Fe3Te4 (space group R-3) by r²SCAN => electric field gradient Vzz at Fe -5.12 ×10²¹ V/m², ηQ(Fe) 0.28
Ti2ON2 (space group P1) by HSE06 => theoretical direct gap Eg^dir 2.06 eV, theoretical SOC-corrected band gap 2.06 eV
ZrNbCo (space group Fmmm) by r²SCAN => imaginary dielectric function ε2 (interband only) at 0.5 eV 109, imaginary dielectric function ε2 (interband only) at 0.75 eV 72, imaginary dielectric function ε2 (interband only) at 1 eV 53, imaginary dielectric function ε2 (interband only) at 1.25 eV 46, imaginary dielectric function ε2 (interband only) at 1.5 eV 40, imaginary dielectric function ε2 (interband only) at 2 eV 28
YSbF8 (space group P21/m) by r²SCAN => energy separation ΔE to the next valence band 0.00 eV
RbSeF5 (space group Pnma) by r²SCAN => electron effective mass along [100] 0.95 mₑ, conduction-band effective mass along b 1.3 mₑ, effective mass of electrons along the crystallographic c axis 1.9 mₑ
CsScGe2Br8 (space group P-3) by r2SCAN+rVV10 => Br 4p electron count per atom (filled states) 5.4, VBM-referenced center of mass of the occupied Br 4p partial DOS -1.99 eV
ZrNiRhIr (space group Pmmm) by r²SCAN => absorption cross section per unit volume of a small sphere in water from 400 to 700 nm 8.1 μm²/μm³, absorption cross section per unit volume of a small sphere in water from 700 to 1350 nm 4.8 μm²/μm³
ZnGa4 (space group Fmmm) by r²SCAN => shortest Ga–Ga bond length 2.69 Å, shortest Zn–Zn bond length 2.69 Å